Calculated properties

PBE+D3(BJ) predicts that a 2D sheet of In5GaSe6 [Cm, no. 8] (2 layers) (remark: doubtful) has an EA of 4.45 eV.

DFT-PBEsol predicts that Ge replacing In (Ge_In) (site 2 of 6) in GaIn6P7 [R3m, no. 160] (5.56% Ge) has a calculated width of the largest electronic gap close to EF of 0.236 eV and a calculated E_LUMO − E_HOMO of 0.000 eV.